First-principles data

r²SCAN+rVV10 gives AgBa2N [Cmcm] a CIELAB lightness of 74, a color coordinate a* of -4, a b* value of 0.00 and a C* value in CIELAB color space of 4.
r²SCAN predicts that InSc2 [P-62m] has a d_NN(Sc–In) of 2.96 Å.
r²SCAN gives PtPd4Fe3 [Pmma] a Pt atomic magnetic moment μ(Pt) of 0.34 μB.
r²SCAN gives AlMnCrV [F-43m] a fractional change in magnetic moment per fractional change in volume of 1.73 and a hydrostatic bulk modulus of 131 GPa.
r²SCAN gives BiAgMg3 [P2_1/m] a G of 17.0 GPa, a modulus of elasticity of 45.4 GPa, a transverse contraction ratio of 0.33, a crystallographic density D_x of 5.52 g/cc, a hydrostatic bulk modulus of 44.5 GPa and a universal anisotropy index A^U of 0.59.
r²SCAN gives Pt3LaCa2 [Cmmm] a d_NN(Ca–Pt) of 3.03 Å and a d_NN(La–Pt) of 3.03 Å.
r²SCAN predicts that CuRhSrGe2 [I-4m2] has a Bader partial charge averaged over Sr sites of 1.40 e, a Bader partial charge averaged over Rh sites of -0.70 e, a Bader partial charge averaged over Cu sites of -0.08 e and a Bader partial charge averaged over Ge sites of -0.31 e.
r²SCAN gives PmSmO2Cl2 [P4mm] an electron occupation of the 3p subshell per chlorine atom of 5.5 and an occupied Cl 3p band centre relative to the VBM of -1.98 eV.
r²SCAN+U predicts that beta-CrAsO4 has a conduction-band effective mass of 1.70 m0.
r²SCAN gives IrScRa2O6 [Fm-3m] a principal EFG component V_zz at the Ra site of 0.00 ×10²¹ V/m², a principal EFG component V_zz at the Sc site of 0.00 ×10²¹ V/m², a principal EFG component V_zz at the Ir site of 0.00 ×10²¹ V/m², a principal EFG component V_zz at the O site of 8.73 ×10²¹ V/m², an asymmetry parameter of the electric field gradient at O of 0.00 and a magnitude of C_Q(O) of 5.40 MHz.
r²SCAN predicts that InIr2Y3 [P4/mmm] has an imaginary part of the interband dielectric function at 3 eV of 11 and an imaginary part of the interband dielectric function at 5 eV of 10.
r²SCAN gives Pd2GeSi [P2_1/m] an avg. Bader vol. (Pd) of 17.0 Å³, an avg. Bader vol. (Ge) of 15.2 Å³ and an avg. Bader vol. (Si) of 12.7 Å³.
r²SCAN+rVV10 predicts that AuAgF5 [C2/c] has an elastic stiffness C46 of -3.5 GPa.
r²SCAN predicts that IrNbTaTi [F-43m] (remark: metallic, and in good metals electrons carry most of the heat) has an electronic heat conductivity λ_e at 300 K by the Wiedemann–Franz–Lorenz law of 40 W m-1 K-1, a bulk-to-shear modulus ratio of 2.54, a P-wave velocity V_P of 5.07 km s⁻¹, a transverse sound velocity of 2.58 km s⁻¹, a v_m of 2.89 km s⁻¹, a T_Debye of 340 K and a lower limit of lattice thermal conductivity of 0.89 W m-1 K-1.
r²SCAN predicts that ZnRh4Fe3 [R-3m] (remark: metallic, and in good metals electrons carry most of the heat) has a bulk-to-shear modulus ratio of 2.02, a P-wave velocity V_P of 5.93 km s⁻¹, a transverse sound velocity of 3.24 km s⁻¹, a v_m of 3.61 km s⁻¹, a T_Debye of 452 K and a lower limit of lattice thermal conductivity of 1.2 W m-1 K-1.
r²SCAN predicts that hexagonal GaNiMn [P6_3/mmc] has a plasma energy of 5.99 eV, an rms band velocity at the Fermi level of 6.73 ×10⁵ m/s, a product of resistivity and mean free path of 9.66 ×10⁻¹⁶ Ω m², an ω_p,min of 5.90 eV, a largest intraband plasma frequency of 6.18 eV and a resistivity–mean free path product along the best axis of 8.41 ×10⁻¹⁶ Ω m².
r²SCAN+rVV10 gives Hg2Ag2I3 [C2/m] a (ρλ)_max (worst transport axis) of 445 ×10⁻¹⁶ Ω m².
r²SCAN gives MnN [P-1] an energy separation to the next valence band of the same spin of 0.08 eV.
r²SCAN gives Al3Co2Mn [P4/mmm] a plasma energy of 3.61 eV, an rms band velocity at the Fermi level of 4.52 ×10⁵ m/s, a product of resistivity and mean free path of 17.9 ×10⁻¹⁶ Ω m², an ω_p,min of 1.45 eV, a largest intraband plasma frequency of 4.30 eV and a resistivity–mean free path product along the best axis of 12.6 ×10⁻¹⁶ Ω m².
r²SCAN predicts that OsCoKP2 [I-4m2] has a σ_abs/V for a small spherical nanoparticle in water at λ = 400–700 nm of 17 μm²/μm³ and a σ_abs/V for a small spherical nanoparticle in water at λ = 700–1350 nm of 3.8 μm²/μm³.
r²SCAN+rVV10 shifted to the HSE06 gap predicts that Te2SO7 [Pmn2_1] has a refractive index in the long-wavelength limit of 2.02, a high-frequency relative permittivity of 4.07, a real part of the complex refractive index at 589 nm of 2.07, a Δn (long-wavelength limit) of 0.024, a double refraction for 589 nm light of 0.027 and an Abbe number (ν_d) of 26.
r²SCAN gives SnPdMgLi [F-43m] (remark: metallic, and in good metals electrons carry most of the heat) an electronic heat conductivity λ_e at 300 K by the Wiedemann–Franz–Lorenz law of 89 W m-1 K-1, a bulk-to-shear modulus ratio of 2.03, a P-wave velocity V_P of 4.66 km s⁻¹, a transverse sound velocity of 2.54 km s⁻¹, a v_m of 2.83 km s⁻¹, a T_Debye of 329 K and a lower limit of lattice thermal conductivity of 0.82 W m-1 K-1.
r²SCAN gives Ni4ErP2 [P4_2/mnm] an unscreened Drude plasma energy of 2.84 eV, a smallest principal Drude plasma energy ħω_p of 2.62 eV, an energy of the lowest plasmon mode of 19.30 eV, a −ε_1/ε_2 at 633 nm of 0.26, an α_s (opaque sample) of 43 % and a visible light transmittance of a 10 nm film of 36 %.
r²SCAN predicts that PaSc2CaS6 [R3] has a hole mass parallel to the c-axis of 47 m0.